Calculated properties

At the r2SCAN + T-matrix and Boltzmann transport level, Ag on Si's site in 4H-SiC [P63mc] (4H polytype, hexagonal (h) Si site, neutral, 3 unpaired electrons, averaged over directions) (remark: this method missed its lab check; leaves out scattering by the defect's spin or reorientation) shows a lattice thermal conductivity κL (300 K, 1e17 defects/cm³) of 424 W/(m·K), a kL (300 K, defect conc. 1e18 cm⁻³) of 396 W/(m·K), a lattice thermal conductivity (LTC) with 1 × 10^19 defects/cm^3 at T = 300 K of 313 W/(m·K) and a κph (T = 300 K, N_def = 1 × 10²⁰ cm⁻³) of 159 W/(m·K).